DFT results

SCAN+rVV10 gives DySH (space group P-6m2, hexagonal) a magnetic moment of 1.67 Bohr magnetons per atom.
DFT-r2SCAN gives PdSr2H4 (space group I4/mmm, tetragonal) (in the Ca2PdH4 lattice) a G_VRH of 35.00 GPa, an aggregate Young's modulus Y (VRH) of 92.04 GPa, an elastic modulus C11 of 133.9 GPa, an elastic modulus C12 of 59.82 GPa and an elastic modulus C13 of 59.37 GPa.
DFT-r2SCAN predicts that TiFe4Si3 (space group P4/mmm, tetragonal) (biaxially strained by -1% in the (001) plane) has a mean atomic volume of 10.6 Å³ per atom.
DFT-r2SCAN predicts that Ag3Ni2Y3 (space group P-62m, hexagonal) (biaxially strained by -2% in the (0001) plane) has a lattice strain Δd/d0 of the (0001) planes of 2.477 %.